Simulation summary

crystal; functional; remark; log10 of the rate constant of the forward reaction in s⁻¹ at 200 °C; log10 of the rate constant of the forward reaction in s⁻¹ at 300 °C; log10 of the rate constant of the forward reaction in s⁻¹ at 400 °C; log10 kb (s⁻¹ per site, unit coverages) at 300 °C
NH2N* → NHN* + H* on Mo(321); harmonic transition-state theory on r²SCAN+rVV10//rev-vdW-DF2; the same calculation in rev-vdW-DF2 missed its lab check on barriers; 2.9; 4.7; 6.0; -2.1
CHC(CH)O* → CHC(C)O* + H* on Ru(10-15); harmonic transition-state theory on RPBE//rev-vdW-DF2; -; 8.8; 9.5; 10.1; 6.4